{"compound": "AgZn2InSe4", "space_group": "I-42m", "method": "DD-RSH-CAM with spin-orbit coupling", "calculated excess of the least direct gap over the band gap by DD-RSH-CAM [eV]": 0.00}
{"compound": "K2NiF4-type Ca2SiO4", "space_group": "I4/mmm", "method": "DD-RSH-CAM", "calculated excess of the least direct gap over the band gap by DD-RSH-CAM [eV]": 0.80}
{"compound": "Ag2CdGeS4", "space_group": "Pmn21", "method": "DD-RSH-CAM with spin-orbit coupling", "calculated excess of the least direct gap over the band gap by DD-RSH-CAM [eV]": 0.00}
{"compound": "cubic Na3TeF", "space_group": "#221", "method": "DD-RSH-CAM with spin-orbit coupling", "calculated excess of the least direct gap over the band gap by DD-RSH-CAM [eV]": 0.11}
{"compound": "monoclinic Pb2B2O5", "space_group": "#14", "method": "DD-RSH-CAM with spin-orbit coupling", "calculated excess of the least direct gap over the band gap by DD-RSH-CAM [eV]": 0.05}
{"compound": "karrooite (MgTi2O5)", "space_group": "Cmcm", "method": "DD-RSH-CAM", "calculated excess of the least direct gap over the band gap by DD-RSH-CAM [eV]": 0.06}
{"compound": "orthorhombic SrV2O6 (strontium metavanadate)", "space_group": "#62", "method": "DD-RSH-CAM with spin-orbit coupling", "calculated excess of the least direct gap over the band gap by DD-RSH-CAM [eV]": 0.03}
{"compound": "monoclinic Ge2TeS2", "space_group": "#9", "method": "DD-RSH-CAM with spin-orbit coupling", "calculated excess of the least direct gap over the band gap by DD-RSH-CAM [eV]": 0.41}